With r2SCAN+rVV10, we obtain for a surface Co atom (bonded to H and 9 Co; level with the adsorbate-free surface's top heavy atom; one of 3 alike) beside reacted HBr (split into Br (on Co) and H (on Co)) on clean (0001) surface of cobalt (coverage 1.19 per nm²) (remark: other products may be lower) a bond distance R(Co–H) of 1.72 Å, a shortest Co–Co bond length of 2.40 Å and a longest Co–Co bond length of 2.50 Å.